Calculated properties

When N in bcc Mo (at the Σ13 (431)[-111] STGB) (GB solute coverage = 0.99 atoms nm⁻²) is calculated with RPBE (remark: the same calculation in r2SCAN missed its lab check), the segregation energy from its most stable site in bulk Mo (negative if bound) (most stable site) is -1.50 eV.